With transition-state theory on rev-vdW-DF2//r2SCAN+rVV10, we obtain for the reaction O-W(NtBu)2(NMe2)* + NH3 → O-W(NtBu)2(NH2)* + HNMe2 (co-reactant's ligand exchange; following O-H* + W(NtBu)2(NMe2)2 → O-W(NtBu)2(NMe2)* + HNMe2; the grafted W is bonded to one O of the surface) on hydroxylated α-cristobalite SiO2(101) (single silanols, 4.9 OH/nm²) (1.63 nm² supercell) (remark: r2SCAN+rVV10 missed its lab check on barriers; a higher saddle may lie on the way; the products lie above the transition state) a base-10 log of the elementary-step rate constant, in s⁻¹, from the adsorbed initial state at 300 °C of 3.2 and a base-10 log of the elementary-step rate constant, in s⁻¹, from the adsorbed initial state at 400 °C of 4.3.